Simulation summary

We ran rev-vdW-DF2 on the band of the symmetric C-H stretch of CH2 bonded to C and N (mixed with the symmetric C-H stretch of CH3 bonded to C; 2 modes per cell) at the reacting site after the step O-SiMe3* + SiH2(NEt2)2 → O-SiH2(NEt2)* + SiMe3(NEt2) (earlier: SiMe3(NMe2) binds at O-H and loses NMe2 as HNMe2) on (101) surface of α-cristobalite SiO₂ with 4.9 Q³ silanols/nm² (simulation cell of 1.6 nm²) (remark: not checked against measurements; the product may have lower forms) and found that its IR intensity per cell from the dynamic dipole normal to the surface is 12 km/mol.